compound  symmetry  functional  result
β-iron monoboride  -  r2SCAN meta-GGA  field gradient Vzz (Fe) -3.12 ×10²¹ V/m²; field gradient's asymmetry (Fe) 0.23; field gradient Vzz (B) 0.27 ×10²¹ V/m²; field gradient's asymmetry (B) 0.68; quadrupole coupling size (B) 0.264 MHz; highest NQR line (B) 0.142 MHz
K2NaSnCl5  No. 36  r2SCAN+rVV10  field gradient Vzz (Na) 0.55 ×10²¹ V/m²; field gradient's asymmetry (Na) 0.79; quadrupole coupling size (Na) 1.38 MHz; highest NQR line (Na) 0.758 MHz; field gradient Vzz (Sn) 6.79 ×10²¹ V/m²; field gradient's asymmetry (Sn) 0.43
Pa2O4Se  No. 166  r2SCAN meta-GGA  field gradient Vzz (Pa) 44.7 ×10²¹ V/m²; field gradient's asymmetry (Pa) 0.00; field gradient Vzz (Se) 5.49 ×10²¹ V/m²; field gradient's asymmetry (Se) 0.00
SrAgSBr  No. 166  r2SCAN+rVV10  field gradient Vzz (S) 0.27 ×10²¹ V/m²; field gradient's asymmetry (S) 0.00; quadrupole coupling size (S) 0.456 MHz; highest NQR line (S) 0.228 MHz; field gradient Vzz (Br) 0.058 ×10²¹ V/m²; field gradient's asymmetry (Br) 0.00
TlMn3(CO3)4  No. 155  r2SCAN+U  field gradient Vzz (Tl) -6.96 ×10²¹ V/m²; field gradient's asymmetry (Tl) 0.00; field gradient Vzz (Mn) -0.69 ×10²¹ V/m²; field gradient's asymmetry (Mn) 0.49; quadrupole coupling size (Mn) 5.51 MHz; highest NQR line (Mn) 1.58 MHz
NiZnGa2  No. 63  r2SCAN meta-GGA  field gradient Vzz (Ni) 1.29 ×10²¹ V/m²; field gradient's asymmetry (Ni) 0.57; quadrupole coupling size (Ni) 5.05 MHz; highest NQR line (Ni) 2.66 MHz; field gradient Vzz (Zn) -6.28 ×10²¹ V/m²; field gradient's asymmetry (Zn) 0.38
LiCoP3O9  No. 19  r2SCAN+U  field gradient Vzz (Li) 0.104 ×10²¹ V/m²; field gradient's asymmetry (Li) 0.62; quadrupole coupling size (Li) 0.101 MHz; highest NQR line (Li) 0.053 MHz; field gradient Vzz (Co) 9.54 ×10²¹ V/m²; field gradient's asymmetry (Co) 0.11
CoFeAlO4  No. 76  r2SCAN+U  field gradient Vzz (Al) 0.31 ×10²¹ V/m²; field gradient's asymmetry (Al) 0.18; quadrupole coupling size (Al) 1.10 MHz; highest NQR line (Al) 0.329 MHz
ZrPTe  Immm  r2SCAN meta-GGA  field gradient Vzz (Zr) 5.00 ×10²¹ V/m²; field gradient's asymmetry (Zr) 0.84; quadrupole coupling size (Zr) 21.3 MHz; highest NQR line (Zr) 5.78 MHz; field gradient Vzz (P) 7.02 ×10²¹ V/m²; field gradient's asymmetry (P) 0.18
RbCuFe(PO4)2  No. 14  r2SCAN+U  field gradient Vzz (Rb) 6.15 ×10²¹ V/m²; field gradient's asymmetry (Rb) 0.86; quadrupole coupling size (Rb) 19.8 MHz; highest NQR line (Rb) 11.1 MHz; field gradient Vzz (Cu) -17.6 ×10²¹ V/m²; field gradient's asymmetry (Cu) 0.65
C8H12BrN3O3S  P21  r2SCAN+rVV10  field gradient Vzz (S) -26.1 ×10²¹ V/m²; field gradient's asymmetry (S) 0.54; quadrupole coupling size (S) 43.9 MHz; highest NQR line (S) 23.0 MHz; field gradient Vzz (Br) 3.88 ×10²¹ V/m²; field gradient's asymmetry (Br) 0.65
La2ScAu3Ge4  P-4m2  r2SCAN meta-GGA  field gradient Vzz (La) 5.06 ×10²¹ V/m²; field gradient's asymmetry (La) 0.75; quadrupole coupling size (La) 25.2 MHz; highest NQR line (La) 5.08 MHz; field gradient Vzz (Sc) -0.99 ×10²¹ V/m²; field gradient's asymmetry (Sc) 0.00
SrLaAgTe3  C2/m  r2SCAN+rVV10  field gradient Vzz (Ag) 2.80 ×10²¹ V/m²; field gradient's asymmetry (Ag) 0.64; field gradient Vzz (Sr) -3.26 ×10²¹ V/m²; field gradient's asymmetry (Sr) 0.16; quadrupole coupling size (Sr) 24.1 MHz; highest NQR line (Sr) 4.00 MHz
Mg5Ga2  C2/c  r2SCAN meta-GGA  field gradient Vzz (Ga) -3.47 ×10²¹ V/m²; field gradient's asymmetry (Ga) 0.92; quadrupole coupling size (Ga) 14.3 MHz; highest NQR line (Ga) 8.11 MHz
BaLuGe4N7  No. 186  r2SCAN meta-GGA  field gradient Vzz (Ba) 0.133 ×10²¹ V/m²; field gradient's asymmetry (Ba) 0.00; quadrupole coupling size (Ba) 0.756 MHz; highest NQR line (Ba) 0.378 MHz; field gradient Vzz (Lu) -1.64 ×10²¹ V/m²; field gradient's asymmetry (Lu) 0.00
RbTl2MgF5  No. 71  r2SCAN meta-GGA  field gradient Vzz (Mg) -0.122 ×10²¹ V/m²; field gradient's asymmetry (Mg) 0.93; quadrupole coupling size (Mg) 0.585 MHz; highest NQR line (Mg) 0.157 MHz
C5H5ClCuN3O2  No. 14  r2SCAN+rVV10  field gradient Vzz (Cu) -7.36 ×10²¹ V/m²; field gradient's asymmetry (Cu) 0.83; quadrupole coupling size (Cu) 39.1 MHz; highest NQR line (Cu) 21.7 MHz; field gradient Vzz (Cl) 5.67 ×10²¹ V/m²; field gradient's asymmetry (Cl) 0.89
AmBr2F  No. 8  r2SCAN+rVV10  field gradient Vzz (F) -6.76 ×10²¹ V/m²; field gradient's asymmetry (F) 0.19
YInTeO6  No. 163  r2SCAN meta-GGA  field gradient Vzz (Y) -0.39 ×10²¹ V/m²; field gradient's asymmetry (Y) 0.00; field gradient Vzz (In) 7.24 ×10²¹ V/m²; field gradient's asymmetry (In) 0.00; quadrupole coupling size (In) 135 MHz; highest NQR line (In) 22.5 MHz
LiCaCeCl6  No. 163  r2SCAN+U  field gradient Vzz (Li) -0.022 ×10²¹ V/m²; field gradient's asymmetry (Li) 0.00; quadrupole coupling size (Li) 0.022 MHz; highest NQR line (Li) 0.011 MHz; field gradient Vzz (Ca) 0.081 ×10²¹ V/m²; field gradient's asymmetry (Ca) 0.00
K2Tl2CdCl6  No. 12  r2SCAN+rVV10  field gradient Vzz (K) 1.02 ×10²¹ V/m²; field gradient's asymmetry (K) 0.95; quadrupole coupling size (K) 1.49 MHz; highest NQR line (K) 0.849 MHz; field gradient Vzz (Tl) -4.34 ×10²¹ V/m²; field gradient's asymmetry (Tl) 0.91
BaAg2Sb2  P4/nmm  r2SCAN+rVV10  field gradient Vzz (Ba) 2.77 ×10²¹ V/m²; field gradient's asymmetry (Ba) 0.00; quadrupole coupling size (Ba) 15.8 MHz; highest NQR line (Ba) 7.91 MHz
BaIrGeBi  No. 129  r2SCAN+rVV10  field gradient Vzz (Ba) -8.55 ×10²¹ V/m²; field gradient's asymmetry (Ba) 0.00; quadrupole coupling size (Ba) 48.8 MHz; highest NQR line (Ba) 24.4 MHz; field gradient Vzz (Ge) -2.75 ×10²¹ V/m²; field gradient's asymmetry (Ge) 0.00
La2MgS4  No. 62  r2SCAN+rVV10  field gradient Vzz (Mg) -0.88 ×10²¹ V/m²; field gradient's asymmetry (Mg) 0.49; quadrupole coupling size (Mg) 4.22 MHz; highest NQR line (Mg) 1.21 MHz